Task: estimate the DFT-HSE06 result for Tl3U2NpSe6 [C2/m].
Answer: calculated least direct gap 1.14 eV

Task: estimate the DFT-r2SCAN result for Ta3Sb(PO4)6 [R3].
Answer: calculated least direct gap 2.71 eV and calculated band gap with spin-orbit coupling 2.63 eV

Q: What does DFT-r2SCAN give for K2Y(CO3)(PO4) [P21/m]?
A: The calculated least direct gap is 5.18 eV.

Q: What does r2SCAN+rVV10 give for CsCrP2O2Se4S [C2]?
A: The calculated least direct gap is 0.42 eV.

Task: estimate the DFT-HSE06 result for TlHg2InCl4 [P1].
Answer: calculated least direct gap 2.02 eV, calculated band gap with spin-orbit coupling 1.60 eV and calculated least direct gap with spin-orbit coupling 2.00 eV

Task: estimate the DFT-HSE06 result for langasite-type Ba3Ga2Ge4O14.
Answer: calculated least direct gap 4.37 eV and calculated band gap with spin-orbit coupling 4.27 eV

Task: estimate the r2SCAN+rVV10 result for SrGeSe2 [Pmn21].
Answer: calculated least direct gap 1.32 eV

Q: What does DFT-HSE06 give for C30H30N6O4 [P-1]?
A: The calculated least direct gap is 0.54 eV, the calculated band gap with spin-orbit coupling is 0.45 eV and the calculated least direct gap with spin-orbit coupling is 0.54 eV.